Calculated properties

Formula  Symmetry  Case  Theory  Remark  Result
Ti6AlInC2  Pmma  -1.5% biaxial strain in the (100) plane  DFT (LDA)  -  electronic DOS in a window of about ±0.4 eV centered on the Fermi energy 0.657 states/eV per atom
TiTaNb2Co8  R3m  -  TPSS  -  electronic DOS in a window of about ±0.4 eV centered on the Fermi energy 1.427 states/eV per atom
Ta₂TiMoS₈  #25  -  DFT (LDA)  -  electronic DOS in a window of about ±0.4 eV centered on the Fermi energy 0.593 states/eV per atom
MnFe2  C2/m  -0.75% biaxial strain in the (001) plane  DFT-PBEsol  -  electronic DOS in a window of about ±0.4 eV centered on the Fermi energy 1.156 states/eV per atom; max. atomic spin moment ms 1.408 μ_B; average in-plane normal stress (+ tensile, − compressive) -4.158 GPa
CuIn₂Al₃O₈  #8  -  DFT-PBEsol  doubtful  electronic DOS in a window of about ±0.4 eV centered on the Fermi energy 0.110 states/eV per atom
AgCu₂In  #156  -  DFT-PBE  doubtful  electronic DOS in a window of about ±0.4 eV centered on the Fermi energy 0.255 states/eV per atom
MnFe₂Pt₂Ni₇  #47  in the unit cell of MnFe₂Co₂Ni₇  DFT-PBE  -  electronic DOS in a window of about ±0.4 eV centered on the Fermi energy 0.875 states/eV per atom; spin polarization around the Fermi energy -30.81 %; max. atomic spin moment ms 3.285 μ_B
TaWS₄  #164  +1.2% isotropic strain within the (0001) plane  DFT-PBE  doubtful  electronic DOS in a window of about ±0.4 eV centered on the Fermi energy 0.322 states/eV per atom
InCuO  #39  -  DFT-PBE  -  electronic DOS in a window of about ±0.4 eV centered on the Fermi energy 0.199 states/eV per atom
Ni₂TeCS₂  #4  under biaxial strain of +1% in the (001) plane, other dimensions fixed  DFT-PBE  -  electronic DOS in a window of about ±0.4 eV centered on the Fermi energy 0.563 states/eV per atom; energy difference ΔE with respect to the unstrained lattice 1.724 meV atom⁻¹; average in-plane normal stress (+ tensile, − compressive) 1.751 GPa
Mg17La2  P63/mmc  -3% biaxial strain in the (11-20) plane  DFT-PBE  -  electronic DOS in a window of about ±0.4 eV centered on the Fermi energy 0.452 states/eV per atom; energy difference ΔE with respect to the unstrained lattice 12.64 meV atom⁻¹; average in-plane normal stress (+ tensile, − compressive) -2.861 GPa
HfTi₆N₇  #139  -  DFT-PBEsol  -  electronic DOS in a window of about ±0.4 eV centered on the Fermi energy 0.403 states/eV per atom
PdRh₂O₄  #227  -  DFT (LDA)  doubtful  electronic DOS in a window of about ±0.4 eV centered on the Fermi energy 0.835 states/eV per atom
NbSeTe  #156  -  DFT-r2SCAN  doubtful  electronic DOS in a window of about ±0.4 eV centered on the Fermi energy 0.764 states/eV per atom
MgZr4O8  R-3m  on the lattice of MgTi4O8  DFT-PBEsol  -  electronic DOS in a window of about ±0.4 eV centered on the Fermi energy 0.273 states/eV per atom
MgNi₂P  #62  uniaxial strain ε = +1% along [001]  DFT-PBEsol  -  electronic DOS in a window of about ±0.4 eV centered on the Fermi energy 0.382 states/eV per atom; energy difference ΔE with respect to the unstrained lattice 0.538 meV atom⁻¹; axial stress under uniaxial loading (tensile positive) 1.276 GPa
Hf₂ZrNbO₈  #3  -  DFT-PBE  doubtful  electronic DOS in a window of about ±0.4 eV centered on the Fermi energy 0.342 states/eV per atom
CrTi6C4Si  P-6m2  -  DFT-PBE  -  electronic DOS in a window of about ±0.4 eV centered on the Fermi energy 0.428 states/eV per atom; spin polarization around the Fermi energy 4.03 %; max. atomic spin moment ms 2.486 μ_B
Nb₃W₃C₅  #8  -0.8% isotropic strain within the (001) plane  DFT-PBE  -  electronic DOS in a window of about ±0.4 eV centered on the Fermi energy 0.428 states/eV per atom; energy difference ΔE with respect to the unstrained lattice 2.394 meV atom⁻¹; average in-plane normal stress (+ tensile, − compressive) -3.500 GPa
Zr₂CN  #59  -  DFT (LDA)  -  electronic DOS in a window of about ±0.4 eV centered on the Fermi energy 0.232 states/eV per atom
MnFe₂Pt₃Ni₆  #25  -  DFT-PBE  -  electronic DOS in a window of about ±0.4 eV centered on the Fermi energy 0.780 states/eV per atom; spin polarization around the Fermi energy -34.75 %; max. atomic spin moment ms 3.372 μ_B
ZrTi₃Si₈  #38  -  DFT (LDA)  -  electronic DOS in a window of about ±0.4 eV centered on the Fermi energy 0.300 states/eV per atom
Pd8SiGe3  P-6m2  -  LAK  -  electronic DOS in a window of about ±0.4 eV centered on the Fermi energy 0.413 states/eV per atom
YBiSc₈Ga₂N₁₂  #12  -  DFT-PBEsol  -  electronic DOS in a window of about ±0.4 eV centered on the Fermi energy 0.142 states/eV per atom